DFT results

freestanding Hf$_{0.5}$Zr$_{0.5}$O$_{2}$ membrane with (100) faces and 6 cation layers, derived from the polar oIII polymorph (Pca2_1), spontaneous polarization along c, alternate-plane Hf/Zr ordering, 1×2 surface cell, unterminated, 2 Sm_Hf and 1 V_O in a 51 Å² cell, dopants in the central cation layers / r2SCAN+rVV10 (remark: not checked against measurements; the doped film is only metastable; includes a rearrangement of a face) / solution energy of Sm taking up bixbyite Sm$_{2}$O$_{3}$ and giving off monoclinic HfO$_{2}$ 0.727 eV per Sm
freestanding ZrO$_{2}$ membrane with (001) faces and 6 cation layers, derived from the polar oIII polymorph (Pca2_1), polar axis ∥ c, per 1×2 cell of 53 Å²: 2 OH⁻ on the positive face, 2 H⁺ on the negative face, 2 Sm-for-Zr substitutions, 1 O vacancy, with Sm in the surface cation layer at the positive end of the polarization / r2SCAN+rVV10 (remark: not checked against measurements; includes a lasting rearrangement of the host) / solution energy of Sm taking up bixbyite Sm$_{2}$O$_{3}$ and giving off monoclinic ZrO$_{2}$ -0.469 eV per Sm
a free-standing (100) film of 6 cation layers cut from polar orthorhombic (Pca21) HfO2, polar axis c, 1×2 cell, bare, doped with 2 Sm for Hf and 1 O vacancy per 51 Å² cell, dopants in the middle layers / one-shot HSE06 on r2SCAN+rVV10 orbitals and geometries (remark: not checked against measurements; the doped film is only metastable; includes a rearrangement of a face) / solution energy of Sm taking up bixbyite Sm$_{2}$O$_{3}$ and giving off monoclinic HfO$_{2}$ 0.744 eV per Sm